Computed values

Calculations on the etch step (*O)2SiF2 + HF(g) + NH3(g) → (*O)SiF3 + *OH + NH3(g) (HF breaking the Si-O back bond, with NH3 as the proton's relay) on a-SiO2 with 4.1 F atoms/nm² (site: Si, initial bonds: F 1.56 Å, F 1.58 Å, O 1.60 Å, O 1.61 Å, bond broken: 1.61 Å, cell area: 1.45 nm²) with rev-vdW-DF2//r2SCAN+rVV10 (remark: not checked against measurements; a lower adsorbed state, with the proton already passed, may exist; one patch of a glass that a learned potential made; one site of one small amorphous model; the surface is metastable, as it has a lower form) yield a co-adsorption energy of both molecules before reaction (negative if bound) of -1.27 eV.

With r2SCAN+rVV10//rev-vdW-DF2, we obtain for O-precovered Mo(110) (8.0 × 10¹⁴ O cm⁻²): H2* → 2 H* (A = 1.12 nm²) (remark: the same calculation in rev-vdW-DF2 missed its lab check on clean surfaces' barriers; getting through the layer probably has a higher barrier; the top lies below the separated reactants or products) an activation barrier from the adsorbed reactant of -0.17 eV, a reverse activation barrier from the separately adsorbed products of 0.83 eV and an energy of the transition state relative to the gas-phase reactant of -0.25 eV.